Calculated properties

r2SCAN+U run on Ca₁₂Fe₈Zr₇Si₅O₄₈ (P1̄, triclinic) finished: density = 4.16 g/cm³
DFT (PBEsol) run on Mg₃Nb₆O₁₁ (P3̄m1, trigonal) finished: density = 5.72 g/cm³, energy above competing phases = 18 meV/atom
HSE06 hybrid DFT run on Cu₂ZnSiSeS₃ (Cm, monoclinic) finished: calculated least direct gap = 2.32 eV, calculated band gap with spin-orbit coupling = 2.32 eV
band alignment in G0W0 (on r2SCAN's bands) run on RaSr3Zr4O12 (I4mm), (100) surface (remark: from the mean of two faces 1.4 eV apart; the crystal distorts in a learned potential) finished: ionisation energy by G0W0 = 5.99 eV, electron affinity by G0W0 at the most stable face = 0.62 eV
G0W0 with the Bethe-Salpeter equation (from r2SCAN) run on Na₆MgTi₃Si₂O₈(PO₄)₄ (P1, triclinic) finished: calculated optical gap by G0W0 and the Bethe-Salpeter equation = 4.12 eV, energy of the lowest direct exciton by G0W0 and the Bethe-Salpeter equation = 4.14 eV, calculated binding energy of the exciton that the optical gap counts = 1.52 eV
HSE06 with spin-orbit coupling where it matters, averaged at 300 K, over all directions run on BaYAgSe₃ (Cmcm, orthorhombic) finished: mean hole mass in HSE06 = 0.59 mₑ
r2SCAN meta-GGA run on SrPt3Al2 (P6/mmm) finished: magnetic moment = 0.00 μB/atom
HSE06 with spin-orbit coupling run on Cu₂SiTe₂Se (Cmc2₁, orthorhombic) finished: excess of the least direct gap over the band gap by HSE06 with spin-orbit coupling = 0.17 eV, narrowing of HSE06's band gap by spin-orbit coupling = 0.06 eV
r2SCAN+U+rVV10 run on Ga2MoO6 (P42/mnm) finished: formation energy = -2.00 eV/atom
r2SCAN meta-GGA run on Cu₁₆Fe₈CrSi₇Se₃₂ (C2, monoclinic) finished: density = 5.22 g/cm³, cohesive energy = 3.76 eV/atom
r2SCAN meta-GGA run on La₅GaSn₂ (211) (I4/mcm, tetragonal) finished: work function = 2.46 eV
r2SCAN meta-GGA run on BiMg₂VO₆ (Cmcm, orthorhombic) finished: density = 5.08 g/cm³, energy above competing phases = 7 meV/atom, cohesive energy = 5.21 eV/atom [observed: density = 5.093 g/cm³ (single crystal, calculated from X-ray cell, single-crystal X-ray diffraction)]
r2SCAN meta-GGA run on Fe₅Ni₃ (Cmmm, orthorhombic) finished: largest atomic moment = 2.96 μB, magnetisation = 2.07 T, size of the spin polarisation at Fermi level = 50 %, lead of parallel spins over the best other order = 100 meV per magnetic atom [observed: Fe0.625Ni0.375 (alloy): saturation moment per atom = 1.914 μB (2 K, mean moment, mainly fcc)]
r2SCAN meta-GGA run on Cu₂CdGeTe₂S₂ (100) (C2, monoclinic) (remark: may be polar) finished: surface energy = 0.72 J/m2
DD-r2SCANH with spin-orbit coupling run on Y₄O₄S₃ (Amm2, orthorhombic) finished: calculated band gap = 3.58 eV
r2SCAN meta-GGA run on Ta3Pd7Au2 (I4/mmm) finished: volume = 15.6 Å³/atom
r2SCAN meta-GGA run on Sc₃Ga₅O₁₂ (100) (Ia3̄d, cubic) (remark: may be polar) finished: surface energy = 1.98 J/m2
r2SCAN+rVV10 run on Y₃InN₂ (101̄2) (P6₃/mmc, hexagonal) finished: work function = 3.05 eV
PET-MAD run on BaPdGe (111) (P2₁3, cubic) finished: adsorption energy of whole H2 by a learned potential, which relaxed the structures = -0.13 eV
the study of a defect (r2SCAN, against HSE06's band edges) run on B (Pnnm), Li on B's site finished: defect's formation energy in mid-gap, under the growth that favours it = 2.68 eV
r2SCAN meta-GGA run on NiPt3 (R-3m), neutral Ni vacancy finished: change of the net moment by a vacancy = -2.45 μB
r2SCAN meta-GGA run on Th5Pb3 (P63/mcm), (10-12) surface (remark: on (10−12), with the saddle 0.37 eV below the gas) finished: barrier to splitting gaseous NH3 in r2SCAN = 0.00 eV
r2SCAN meta-GGA run on SrCa₂Zn (P4mm, tetragonal) finished: density = 2.69 g/cm³, energy above competing phases = 31 meV/atom, cohesive energy = 1.96 eV/atom, states at Fermi level = 0.93 per eV per atom
r2SCAN meta-GGA run on LaPt₅Ge₃ (Cmcm, orthorhombic) finished: formation energy = -0.73 eV/atom